Computed values

[HSE06 on r²SCAN+rVV10 geometries] Sr/Hf co-doped rocksalt AlN with 4.17% Sr and 4.17% Hf on the cation sites, stress-free, one quasi-random Al44Sr2Hf2N48 cell (remark: the same calculation in r2SCAN+rVV10 missed its lab check): relative energy with respect to the wurtzite phase = 352.6 meV per formula unit
[LDA] B3-type AlN with cation-site occupancies of 16.7% Mg and 16.7% Sn, stress-free, one quasi-random Al32Mg8Sn8N48 cell (remark: not checked against measurements): relative energy with respect to the wurtzite phase = 13.9 meV per formula unit
[r2SCAN] rocksalt Al0.75Sc0.25N co-doped with 4.17% Hf on the cation sublattice and 4.17% C on the anion sublattice, stress-free, one quasi-random Al34Sc12Hf2C2N46 cell (remark: the same calculation in r2SCAN+rVV10 missed its lab check): relative energy with respect to the wurtzite phase = 201.6 meV per formula unit
[HSE06 on r²SCAN+rVV10 geometries] Al0.67Sc0.33N, layered hexagonal, buckling suppressed by constraint, cation-site dopants Zn (2.08%) and Ti (2.08%), stress-free, one quasi-random Al30Sc16TiZnN48 cell (remark: not checked against measurements): relative energy with respect to the wurtzite phase = 62.5 meV per formula unit
[LDA] layered hexagonal (held flat) ZnO with Al on 12.5% of the cation sites and compensating vacancies on 6.25% of the cation sites, stress-free, one quasi-random Zn39Al6O48 cell (remark: not checked against measurements): relative energy with respect to the wurtzite phase = 61.9 meV per formula unit
[HSE06 on r²SCAN+rVV10 geometries] B3-type GaN with cation-site occupancies of 8.33% Sr and 8.33% Si, stress-free, one quasi-random Ga40Sr4Si4N48 cell (remark: not checked against measurements): relative energy with respect to the wurtzite phase = -0.3 meV per formula unit
[r2SCAN] zinc blende ZnS, stress-free (remark: not checked against measurements): relative energy with respect to the wurtzite phase = -5.3 meV per formula unit
[HSE06 on r²SCAN+rVV10 geometries] zinc blende Al0.67Sc0.33N with P on 2.08% of the anion sites, stress-free, one quasi-random Al32Sc16PN47 cell (remark: not checked against measurements): relative energy with respect to the wurtzite phase = 107.5 meV per formula unit
[r²SCAN+rVV10] rs-AlN doped with 18.8 cat.% Be and compensated by V_N on 6.25% of the N sites, stress-free, one quasi-random Al39Be9N45 cell (remark: this method missed its lab check): relative energy with respect to the wurtzite phase = 300.8 meV per formula unit
[HSE06 on r²SCAN+rVV10 geometries] B3-type AlN with cation-site occupancies of 16.7% Be and 16.7% Ge, stress-free, one quasi-random Al32Be8Ge8N48 cell (remark: not checked against measurements): relative energy with respect to the wurtzite phase = 12.8 meV per formula unit
[PBEsol] ZnO, layered hexagonal, buckling suppressed by constraint, cation-site dopants Li (8.33%) and Sc (8.33%), stress-free, one quasi-random Zn40Li4Sc4O48 cell (remark: not checked against measurements): relative energy with respect to the wurtzite phase = 60.2 meV per formula unit
[LDA] B3-type AlN with cation-site occupancies of 12.5% Zn and 12.5% Ge, stress-free, one quasi-random Al36Zn6Ge6N48 cell (remark: not checked against measurements): relative energy with respect to the wurtzite phase = -9.7 meV per formula unit